DFT results

Cr_ad on free-standing ML 2H-WS₂ by dielectric-dependent range-separated hybrid r2SCAN => equilibrium charge state at midgap 1 e, q_max (stable charge states) 1 e, minimum stable charge state 0.00 e
Ti on Mo's site in free-standing monolayer 2H-MoSe2 by HSE06 hybrid DFT => equilibrium charge state at midgap -1 e, q_max (stable charge states) 0.00 e, minimum stable charge state -2 e
neighbouring upper- and lower-sublayer S vacancies in free-standing monolayer 1T-PtS₂ by r2SCAN+rVV10 => equilibrium charge state at midgap 0.00 e
N_S in free-standing monolayer Janus 2H-WSSe by HSE06 hybrid DFT => equilibrium charge state at midgap -1 e, q_max (stable charge states) 0.00 e, minimum stable charge state -1 e
an adatom of Au on free-standing monolayer GeS (puckered) by rev-vdW-DF2 => equilibrium charge state at midgap 0.00 e
vacancy on an inner site of N in free-standing monolayer WSi2N4 by rev-vdW-DF2 => equilibrium charge state at midgap 0.00 e
S on Sn's site in free-standing monolayer 1T-SnS2 by r2SCAN+rVV10 (remark: a further charge may be stable) => equilibrium charge state at midgap 0.00 e
an adatom of P on free-standing monolayer 2H-MoTe2 by dielectric-dependent range-separated hybrid r2SCAN => equilibrium charge state at midgap 0.00 e, q_max (stable charge states) 1 e, minimum stable charge state -1 e
Ir on Pt's site beside a vacancy of Se in free-standing monolayer 1T-PtSe2 by rev-vdW-DF2 => equilibrium charge state at midgap 0.00 e
Ta_W + H adatom pair in a suspended 2H-WSe₂ monolayer by HSE06 hybrid DFT (remark: a charge is only barely stable) => equilibrium charge state at midgap 0.00 e, q_max (stable charge states) 0.00 e, minimum stable charge state -1 e
substitutional defect (OH)_S in an unsupported 2H-MoS₂ monolayer by rev-vdW-DF2 => equilibrium charge state at midgap 1 e
interstitial Cu inside the layer of free-standing monolayer InSe by HSE06 hybrid DFT (remark: a charge is only barely stable) => equilibrium charge state at midgap 1 e, q_max (stable charge states) 1 e, minimum stable charge state -1 e
an adatom of Cl on free-standing monolayer 1T-HfSe2 by rev-vdW-DF2 => equilibrium charge state at midgap -1 e
single Te vacancy in a freestanding GaTe monolayer by r2SCAN+rVV10 => equilibrium charge state at midgap 0.00 e
adsorbed Se atom (Se_ad) on free-standing monolayer 1T-SnSe₂ by dielectric-dependent range-separated hybrid r2SCAN => equilibrium charge state at midgap 0.00 e, q_max (stable charge states) 2 e, minimum stable charge state 0.00 e
Ga on S's site in free-standing monolayer GaS by HSE06 hybrid DFT => equilibrium charge state at midgap 0.00 e, q_max (stable charge states) 1 e, minimum stable charge state -1 e
Ta-for-W substitution in a freestanding 2H-phase WTe₂ monolayer by HSE06 hybrid DFT => equilibrium charge state at midgap -1 e, q_max (stable charge states) 0.00 e, minimum stable charge state -1 e
H substituting for Se in free-standing monolayer 1T-ZrSe₂ by dielectric-dependent range-separated hybrid r2SCAN => equilibrium charge state at midgap 1 e, q_max (stable charge states) 1 e, minimum stable charge state 0.00 e
P on S's site in free-standing monolayer 1T-ZrS2 by rev-vdW-DF2 (remark: a further charge may be stable) => equilibrium charge state at midgap -1 e
adsorbed Ge atom on suspended monolayer GeSe with the puckered, black-phosphorus-like structure by dielectric-dependent range-separated hybrid r2SCAN (remark: a charge is only barely stable) => equilibrium charge state at midgap 0.00 e, q_max (stable charge states) 2 e, minimum stable charge state -2 e
Mo on an outer site of N in free-standing monolayer MoSi2N4 by rev-vdW-DF2 => equilibrium charge state at midgap 0.00 e
Ga-site Si in free-standing GaSe single layer by r2SCAN+rVV10 => equilibrium charge state at midgap 1 e
Re on Hf's site in free-standing monolayer 1T-HfS2 by HSE06 hybrid DFT (remark: a charge is only barely stable) => equilibrium charge state at midgap 0.00 e, q_max (stable charge states) 1 e, minimum stable charge state -1 e
C on B's site beside P on N's site in free-standing monolayer h-BN by r2SCAN+rVV10 => equilibrium charge state at midgap 0.00 e